DFT results

Crystal  System  Theory  Remark  log10(reaction probability per collision from the gas) at 300 °C, site blocking by the layer ignored
surface reaction (CH3)2NNH2_ads → N(CH3)2_ads + NH2_ads on Mo(110) with a Br precoverage of 5.3 × 10¹⁴ atoms/cm²  supercell area of 1.12 nm²  harmonic transition-state theory on RPBE//rev-vdW-DF2  the layer rearranges into a higher form than its reference, and a lower one may exist; any barrier to entering the layer is left out; may be too fast, as any rise to the separated fragments isn't counted  -12.7